r2SCAN+SOC gives a Ga_Al center in tetragonal Pt₅AlSi (space group #123) (site fraction 1/4) an energy of substitution of 1.2 eV.

r2SCAN+rVV10 predicts that W2Sn2Te3S5 (space group P1) has a ΔHf of -0.2 eV per atom.

BEEF-vdW gives a (112̄0) slab of rhombohedral ordered Cd₀.₂₅Hg₀.₇₅Se₀.₅Te₀.₅ (space group #160) (11.2 Å thick layer) (remark: doubtful: it includes the strain energy of another functional's geometry) a surface energy σ of 0.2 J/m2.

PET-OMat-S (machine-learned potential) gives a (112̄0) slab of rhombohedral MgCo₄Ga₃ (space group #166) (8.1 Å thick layer) a surface energy σ of 1.5 J/m2.

BEEF-vdW predicts that monoclinic Rb₂In₂As₂O (space group #12) (remark: doubtful) has a harmonic mean of the directional hole effective masses of 0.422 m0.

r2SCAN predicts that the (11-20) surface of CoAuAgSn2 (space group P3m1) (8.7 Å film) (remark: doubtful: the cells may differ in a second way, such as a distortion that only some of them made, so their differences needn't come from the stated change) has a work function of 4.3 eV.

HSE06 gives the (10-11) surface of Mn3Ge (space group P63/mmc) (6.0 Å film) a magnetic moment per atom of 2.8 μB per atom.

MACE-MPA-0 (machine-learned potential) predicts that HfSn2GeO8 (space group Cmmm) has a ΔHf of -2.2 eV per atom.

PBEsol gives a (112̄0) slab of hexagonal YbPt₂B (space group #180) (8.9 Å thick layer) a density of states N(E) averaged over approximately EF ± 0.2 eV of 4.403 states/eV per atom.

GW (G₀W₀@r2SCAN) predicts that a P_O center in monoclinic Li₅AuO₄ (space group #12) (site fraction 1/16) has a calculated widest DOS gap near the Fermi level EF of 2.101 eV and a calculated E_LUMO − E_HOMO of 2.101 eV.

LAK predicts that monoclinic ordered Ga₀.₅Al₀.₅As₀.₁₂₅Sb₀.₈₇₅ (space group #8) has a calculated widest DOS gap near the Fermi level EF of 0.884 eV and a calculated E_LUMO − E_HOMO of 0.884 eV.

MACE-MPA-0 (machine-learned potential) gives tetragonal V₄Rh₄Co (space group #139) a G_VRH of 66.45 GPa, an aggregate Young's modulus Y (VRH) of 179.2 GPa, a second-order elastic constant C11 of 247.9 GPa, a second-order elastic constant C12 of 177.1 GPa, a second-order elastic constant C13 of 167.7 GPa and a second-order elastic constant C33 of 250.7 GPa.

HSE06 gives a (010) slab of orthorhombic Cd₂HgSeTe₂ (space group #36) (3.9 Å thick layer) a calculated VBM–CBM gap of 2.2 eV.

PBEsol predicts that a neutral V_Nb center in cubic NbCoNiAl (space group #216) (32-atom supercell) has a density of states N(E) averaged over approximately EF ± 0.4 eV of 0.949 states/eV per atom, a spin polarization around the Fermi energy of -4.69 %, a net magnetic moment of the simulation cell (spin only) of 2.716 μ_B and a largest local magnetic moment (spin contribution) of 0.431 μ_B.

LDA predicts that a (010) slab of orthorhombic RbBeCl₃ (space group #36) (13.7 Å thick layer) has an electron affinity (EA) of 2.2 eV.

PBEsol gives La6CN2 (space group P-1) a lowest zone-centre optic mode frequency (negative when imaginary) of 63.18 cm-1.